{"compound": "the gas-phase dissociative ionization e⁻ + TaCl2(OMe) → TaCl2 + OCH3⁺ (rearranged) + 2 e⁻", "method": "r²SCAN-D4//ωB97X-D3(BJ)", "remark": "not checked against measurements; a ground state's spin is unsure", "thermochemical onset at 0 K [eV]": 12.36}
{"compound": "electron-impact fragmentation of BaH₂ gas into the cation BaH⁺ and the atomic anion H⁻", "method": "ωB97M-V//ωB97X-D3(BJ)", "remark": "not checked against measurements", "thermochemical onset at 0 K [eV]": 6.45}
{"compound": "the gas-phase dissociative ionization e⁻ + AlH2(NH2) → AlH(NH2) + H⁺ + 2 e⁻", "method": "r²SCAN-D4//ωB97X-D3(BJ)", "remark": "not checked against measurements", "thermochemical onset at 0 K [eV]": 17.07}
{"compound": "dissociative electron attachment to gas-phase OsO₃F yielding OsO₂F⁻ + O", "method": "B2GP-PLYP-D3(BJ)//ωB97X-D3(BJ)", "remark": "not checked against measurements", "thermochemical onset at 0 K [eV]": 1.37}
{"compound": "the gas-phase dissociative electron attachment e⁻ + GeH(vinyl) → GeH + C2H3⁻", "method": "CCSD(T)//ωB97X-D3(BJ)", "remark": "not checked against measurements", "thermochemical onset at 0 K [eV]": 2.49}
{"compound": "e + Ir(CO)₂ → CO + Ir(CO)+ + 2e (dissociative ionization, gas phase)", "method": "PBE0-D3(BJ)//ωB97X-D3(BJ)", "remark": "not checked against measurements", "thermochemical onset at 0 K [eV]": 10.75}
{"compound": "gas-phase ion-pair formation e⁻ + Ta(NEt)I3 → TaI3⁻ + NEt⁺ (rearranged) + e⁻", "method": "r²SCAN-D4//ωB97X-D3(BJ)", "remark": "not checked against measurements; the double hybrid and the other functionals disagree", "thermochemical onset at 0 K [eV]": 11.12}
{"compound": "the gas-phase ion-pair formation e⁻ + MoCl5(NCO) → MoCl5⁺ + NCO⁻ + e⁻", "method": "ωB97M-V//ωB97X-D3(BJ)", "remark": "not checked against measurements", "thermochemical onset at 0 K [eV]": 7.24}